Simulation summary

dissociation of adsorbed H₂ into 2 H adatoms on Mo(110) with CO preadsorbed at 12.5 nm⁻², in-plane cell area 1.12 nm²; optB88-vdW//rev-vdW-DF2 (remark: the same calculation in rev-vdW-DF2 missed its lab check on clean surfaces' barriers; getting through the layer probably has a higher barrier); reverse activation barrier from the separately adsorbed products: 1.57 eV